Calculations on a Zn atom (bonded to 4 O; 3.95 Å from the defect) at an O vacancy (charge 0; the missing O was bonded to 2 In, 1 Ga and 1 Zn; nearest metals Zn at 1.5 Å, In at 1.9 Å, Ga at 2.1 Å, In at 3.0 Å and Ga at 3.6 Å) in amorphous InGaZnO4 (cooled at 3 K/ps) with LAK on r2SCAN geometries (remark: such values missed their lab check; a learned potential made the glass; includes a lasting rearrangement of the glass) yield a ⁶⁷Zn C_Q of -25.6 MHz.